First-principles data

compound & space group & method & net magnetic moment μ [μB per atom] & observed \\
\hline
Y-124 (Ba2YCu4O8) & Cmmm, no. 65 & optB86b-vdW & 0.00 & - \\
Heusler InMnCu2 & - & RPBE & 0.96 & saturation moment per atom 1 μB \\